{"formula": "sigma-5 (210)[001] symmetric tilt grain boundary in fcc Ir with Sc impurity", "case": "segregation site: most open Ir, boundary area per solute atom = 0.83 nm²", "xc": "DFT-r2SCAN", "remark": "this method missed its lab check", "segregation energy from substitutional solution in bulk iridium (negative when the solute is bound) [eV]": -0.77}